When In<sub>2</sub>CrTe<sub>6</sub> [P1] is calculated with r2SCAN+rVV10, the density ρ is 5.89 g/cm^3, the signed distance to the hull of all other phases (positive above) is 46 meV/atom and the cohesion energy is 2.99 eV per atom. We ran r2SCAN+rVV10 on Cs<sub>3</sub>Rb(O<sub>2</sub>)<sub>3</sub> [R-3c] and found that its density ρ is 4.45 g/cm^3, its signed distance to the hull of all other phases (positive above) is 21 meV/atom, its cohesion energy is 3.08 eV per atom and its total density of states (TDOS) at E<sub>F</sub> is 0.91 per eV per atom. We ran r2SCAN+U on Mg<sub>3</sub>Mn<sub>2</sub>O<sub>5</sub> [R-3m] and found that its density ρ is 4.38 g/cm^3 and its signed distance to the hull of all other phases (positive above) is 17 meV/atom. When Li<sub>2</sub>Si [P3<sub>1</sub>21] (spin-paired calculation) is calculated with r²SCAN, the density ρ is 1.53 g/cm^3, the cohesion energy is 2.67 eV per atom and the total density of states (TDOS) at E<sub>F</sub> is 0.19 per eV per atom. In the lab, Li2Si (C2/m) shows a density of 1.364 g/cm³. When columbite-type ZnV<sub>2</sub>O<sub>6</sub> is calculated with r2SCAN+rVV10, the density ρ is 4.90 g/cm^3, the signed distance to the hull of all other phases (positive above) is -19 meV/atom and the cohesion energy is 5.56 eV per atom. In the lab, ZnV2O6 (C2) shows a density of 4350 kg/m³. We ran r2SCAN+rVV10 on Pb<sub>2</sub>S [P4/nmm] and found that its density ρ is 8.88 g/cm^3, its signed distance to the hull of all other phases (positive above) is 23 meV/atom, its cohesion energy is 3.52 eV per atom and its total density of states (TDOS) at E<sub>F</sub> is 0.18 per eV per atom. When V<sub>2</sub>FeIr [P4/nmm] is calculated with r²SCAN, the density ρ is 11.06 g/cm^3, the signed distance to the hull of all other phases (positive above) is 109 meV/atom, the cohesion energy is 5.61 eV per atom and the total density of states (TDOS) at E<sub>F</sub> is 0.84 per eV per atom. When Ni<sub>3</sub>ZrO<sub>5</sub> [Pmma] is calculated with r2SCAN+U, the density ρ is 5.89 g/cm^3 and the signed distance to the hull of all other phases (positive above) is 53 meV/atom. We ran r²SCAN on Ti3BiN [Pm-3m] and found that its density ρ is 7.92 g/cm^3, its signed distance to the hull of all other phases (positive above) is 197 meV/atom, its cohesion energy is 5.00 eV per atom and its total density of states (TDOS) at E<sub>F</sub> is 0.71 per eV per atom. We ran r²SCAN on Cu2Sb-type MnAlGe and found that its density ρ is 5.76 g/cm^3, its cohesion energy is 3.76 eV per atom and its total density of states (TDOS) at E<sub>F</sub> is 0.306 per eV per atom. In experiments on it, the density is 5.65 g/cm³ (tetragonal). We ran r2SCAN+U on CuMnO2 [C2/c] and found that its density ρ is 5.48 g/cm^3. In experiments on CuMnO2 (crednerite, C2/m), the density is 5.3 g/cm³. When tetragonal CsAuBr3 perovskite [I4/mmm] is calculated with r2SCAN+rVV10, the density ρ is 5.69 g/cm^3, the signed distance to the hull of all other phases (positive above) is -47 meV/atom and the cohesion energy is 2.83 eV per atom. We ran r²SCAN on MnCo<sub>2</sub>B<sub>2</sub> [Cmmm] and found that its density ρ is 7.00 g/cm^3, its signed distance to the hull of all other phases (positive above) is 157 meV/atom, its cohesion energy is 5.20 eV per atom and its total density of states (TDOS) at E<sub>F</sub> is 0.22 per eV per atom. We ran r2SCAN+rVV10 on CuNbCO5 [C2/m] (no spin) and found that its density ρ is 3.65 g/cm^3 and its cohesion energy is 5.92 eV per atom. When Cu<sub>3</sub>In<sub>3</sub>Ga<sub>2</sub>P<sub>2</sub>S<sub>6</sub> [P-42c] is calculated with r2SCAN+rVV10, the density ρ is 4.65 g/cm^3, the signed distance to the hull of all other phases (positive above) is 10 meV/atom and the cohesion energy is 3.84 eV per atom. We ran r²SCAN on Nb<sub>5</sub>N<sub>2</sub> [P-1] and found that its density ρ is 8.19 g/cm^3, its signed distance to the hull of all other phases (positive above) is 23 meV/atom, its cohesion energy is 6.84 eV per atom and its total density of states (TDOS) at E<sub>F</sub> is 0.46 per eV per atom.